Simulation summary

H2Se over Ir(111) partly covered by a (2×2) O adlayer of one-quarter monolayer in fcc threefold hollows, undissociated, 0.98 molecules/nm² | RPBE | shortest bond from adsorbate Se to surface Ir 2.52 angstrom